DFT results

## Si4CGe3 (Cm)
DFT (PBEsol) results
nearest-neighbor distance averaged over Ge atoms: 2.225 angstrom